Experimentally, Al2O3 (α, R-3c) has a band gap of 8.7 eV (single crystal). Within HSE06@PBE, θ-Al2O3 is found to have a theoretical direct band gap of 6.804 eV. Within GGA-PBEsol, TaNb2C3 (Immm) is found to have a cell volume per atom of 11 Å3/atom. RuCoAl (I4mm) was studied in GGA-PBE, where its cell volume per atom equals 13 Å3/atom. In experiments on Ge3N4 (phase not stated), the formation enthalpy is -61.9 kJ/mol (298 K). Within GGA-PBEsol, spinel Ge3N4 (remark: doubtful: it includes the strain energy of another functional's geometry) is found to have a ΔHf of -0.1 eV/atom.